First-principles data

DFT-HSE06 gives a substitutional fluorine impurity (F_O) in amorphous In-Ga-Zn-O of composition In:Ga:Zn = 2:1:3 (at an O site originally bonded to Ga at 1.84 Å, Zn at 2.00 Å, Ga at 2.15 Å, In at 2.18 Å) (remark: a learned potential made the glass; not checked against measurements; one site in one model) an E_c − ε(+/-) of -0.52 eV.

HISS gives O_i in amorphous InGaZnO4 generated with a cooling rate of 3 K/ps (site average) (remark: a learned potential made the glass; not checked against measurements, and a related check on crystals missed) an E_c − ε(0/2-) of 1.37 eV and an ε(0/2-) − E_v of 2.15 eV.